Computed values

Within r²SCAN+rVV10, an originally pristine wurtzite-type ZnO(10-10) surface carrying 11.9 H adatoms per nm² (periodic surface cell, 1.34 nm² in area) (remark: a rebuilt layer, which a real surface needn't reach) is found to have a vacuum-referenced VBM of the slab's upper half of -5.32 eV and a vacuum-referenced CBM projected on the upper half of the slab of -2.58 eV.
Within r²SCAN+rVV10, diamond(100)-(2×1), with one H on each dimer atom, after replacing 4.0 H per nm² by F (1.01 nm² cell) (remark: this method missed its lab check on level shifts) is found to have a vacuum-referenced VBM of the slab's upper half of -5.58 eV and a vacuum-referenced CBM projected on the upper half of the slab of -0.43 eV.
initially bare α-MoO3(010), after replacing 5.4 O per nm² by S (1.29 nm² cell) was studied in HSE06//r²SCAN+rVV10 (remark: the slab may be too thin), where its vacuum-referenced VBM of the slab's upper half equals -7.86 eV and its vacuum-referenced CBM projected on the upper half of the slab equals -5.15 eV.
AlN(10-10), with one OH on each top Al and one H on each top N, after adsorbing 8.6 HCl per nm² (0.93 nm² cell) was studied in r²SCAN+rVV10 (remark: a rebuilt layer, which a real surface needn't reach; the starting surface has a lower form), where its vacuum-referenced VBM of the slab's upper half equals -6.51 eV and its vacuum-referenced CBM projected on the upper half of the slab equals -2.61 eV.
11.2 H/nm² adsorbed on the initially bare 4H-SiC (11-20) surface (periodic surface cell, 1.07 nm² in area) was studied in HSE06//r²SCAN+rVV10 (remark: r2SCAN+rVV10 missed its lab check on level shifts), where its vacuum-referenced VBM of the slab's upper half equals -5.66 eV and its vacuum-referenced CBM projected on the upper half of the slab equals -2.64 eV.
HBr/anatase-TiO2(001) (coverage 10.9 nm⁻², clean starting surface) (periodic surface cell, 1.28 nm² in area) was studied in HSE06//r²SCAN+rVV10 (remark: a lower structure may exist; a rebuilt layer, which a real surface needn't reach; the starting surface has a lower form), where its vacuum-referenced VBM of the slab's upper half equals -7.48 eV and its vacuum-referenced CBM projected on the upper half of the slab equals -4.97 eV.